Simulation summary

wurtzite CdS, at a pressure of 2 GPa / DFT-PBEsol / unit cell dimension a 4.088 Å / cell parameter along the c axis 6.656 Å / density 4.981 g/cm³ / mean nearest-neighbour distance 2.500 Å / distance from cadmium to the closest atom in its first coordination shell 2.500 Å / first-shell Cd bond distance (max.) 2.504 Å; vs measured: CdS (greenockite, hexagonal, P63mc) at ambient pressure: density = 4.82 g/cm³; CdS (hexagonal, P63mc) at ambient pressure: a = 4.137, c = 6.716 Å